Computed values

The (112̄0) surface plane of RbK₅P₂ (P3m1) (11.3 Å slab) was studied in HSE06 hybrid DFT, where its surface energy γ equals 0.24 J/m2. Within r2SCAN meta-GGA, ZrTiFe2H2 (C2/m) (remark: doubtful: the cells may be in different spin or electronic states, so their differences needn't come from the stated change) is found to have a crystal density of 6.829 g/cm³.